compound; space group; system; functional; remark; energy relative to the rocksalt structure [meV/atom]
cubic burnt lime; #221; -; RPA@r2SCAN; -; 502.7
B3 magnesium monoxide; -; -; DFT (r2SCAN); -; 150.8
hexagonal strontium monoxide; #194; starting from the wurtzite structure; r2SCAN+D3(BJ); doubtful: it includes the strain energy of another functional's geometry; 108.7
hexagonal titanium(III) nitride; #194; starting from the NiAs-type structure; GFN1-xTB (tight binding); -; 141.3